r2SCAN gives the sodium yttrium magnesium sulfide NaYMg₂S₄ in P2/c a bulk modulus of 65 GPa.
r2SCAN gives Nb₆AsSeS₆ in P-6 a bulk modulus of 90 GPa.
r2SCAN+U+rVV10 gives the copper oxide CuO₂ in Pbca a bulk modulus of 128 GPa.
r2SCAN predicts that the hafnium tin boride HfSnB in P-3m1 has a bulk modulus of 125 GPa.